Computed values

crystal & space group & case & expt. & method & remark & result \\
\hline
Mg2Zn3O5 & Imm2 & - & Zn0.6Mg0.4O (alloy, wurtzite, P63mc): optical gap 4.35 eV (film, 298 K, direct-gap plot, excitonic edge, barrier layer, optical transmittance) & r²SCAN & - & calculated bandgap energy 2.12 eV \\
Ca2Rh & I4/mcm & (101) surface, 11.5 Å film & - & SOGGA & doubtful: it includes the strain energy of another functional's geometry & surface energy per unit area 0.80 J/m^2 \\
Ni5AsTe2 & I4/mmm & - & - & HSE06+D3(BJ) & - & calculated bandgap energy 0.00 eV \\
BaSr$_2$RhO$_5$ & Immm, No. 71 & (100)-oriented surface, 7.6 Å thick film & - & GGA-PBEsol & - & surface energy per unit area 1.00 J/m^2 \\
ZrZn & Pm$\bar{3}$m, No. 221 & gallium incorporated on the zinc sublattice, 1 of 16 replaced & - & r²SCAN & - & lattice parameter along the a axis 3.325 Å; average distance from the dopant site to its 8 nearest neighbors 2.883 Å; relative change in mean atomic volume 0.128 % \\
Au$_2$Zn$_2$In & P4/mbm, No. 127 & - & - & SG4 & doubtful: it includes the strain energy of another functional's geometry & formation energy -0.14 eV/atom \\
TiNb$_2$Ru$_6$Al$_3$ & Immm, No. 71 & (001)-oriented surface, 12.9 Å thick film & - & HSE & - & vacuum work function 4.54 eV \\
zinc germanium dinitride (ZnGeN$_2$) & I$\bar{4}$2d, No. 122 & (110)-oriented surface, 9.6 Å thick film & - & r²SCAN & - & valence band maximum below the vacuum level 6.01 eV \\
ReW$_2$S$_6$ & No. 8 & - & - & r²SCAN+D3(BJ) & - & average interlayer spacing 6.130 Å \\
NbW$_5$Mo$_2$ & C2/m, No. 12 & neutral hydrogen at an interstitial site, 24 atoms/cell & - & r²SCAN & - & maximum host-atom displacement 0.061 Å \\
In$_5$AlN$_5$As & P3m1, No. 156 & neutral vacancy on the indium sublattice (site 4 of 5), 36 atoms/cell & - & HSE & - & calculated energy separation between the highest filled and lowest empty states 0.000 eV \\
Cu$_2$InAlS$_4$ & I$\bar{4}$2m, No. 121 & - & - & r²SCAN & - & m$_h$* (harmonic average over directions) 0.535 m_0 \\
In$_3$Al$_2$As$_4$Sb & Imm2, No. 44 & (010)-oriented surface, 6.4 Å thick film & - & r²SCAN & - & conduction band minimum below the vacuum level 4.70 eV \\
ScBiSb$_2$Se$_6$ & Cm, No. 8 & - & - & rVV10 & - & formation energy -0.63 eV/atom \\
Sr2SeBr2 & - & sheet & - & LDA & - & valence band maximum below the vacuum level 6.85 eV \\
LaYAl$_2$ & P4/mmm, No. 123 & (110)-oriented surface, 10.3 Å thick film & - & vdW-DF3-opt1 & doubtful: it includes the strain energy of another functional's geometry & surface energy per unit area 1.16 J/m^2 \\
Y$_5$Ge$_3$ & P6$_3$/mcm, No. 193 & chromium incorporated on the germanium sublattice, 1 of 12 replaced & - & HSE & doubtful: it includes the strain energy of another functional's geometry & substitutional energy 3.47 eV \\
Y6Co2Zn & Immm & Ta substituting for Y (13-fold site), 1 in 24 & - & r²SCAN+SOC & - & density of states within about 0.4 eV of the Fermi energy 0.940 states/eV per atom \\
Na$_2$TiTeO$_6$ & R$\bar{3}$, No. 148 & (11$\bar{2}$0)-oriented surface, 10.8 Å thick film & - & HSE & - & valence band maximum below the vacuum level 7.77 eV \\
Ba$_2$YAuO$_6$ & Fm$\bar{3}$m, No. 225 & neutral vacancy on the yttrium sublattice, 40-atom supercell, elemental reference states & - & GGA-PBEsol & - & formation energy 12.24 eV \\
ordered In$_{0.5}$Al$_{0.5}$Sb & P$\bar{4}$m2, No. 115 & neutral vacancy on the indium sublattice, 32-atom supercell, elemental reference states & - & HSE & doubtful: it includes the strain energy of another functional's geometry & formation energy 3.25 eV \\
ThAsS & P4/nmm, No. 129 & (100)-oriented surface, 9.9 Å thick film & - & r²SCAN+SOC & - & vacuum work function 4.09 eV \\
thortveitite-type scandium pyrosilicate & - & - & - & DD-r²SCANH & - & calculated widest gap in the density of states around E$_F$ 7.844 eV; calculated energy separation between the highest filled and lowest empty states 7.844 eV \\
Ca3Mg2Al & P2/m & - & - & r²SCAN & - & lattice parameter along the a axis 5.415 Å; lattice parameter b 7.933 Å; lattice parameter c 8.582 Å \\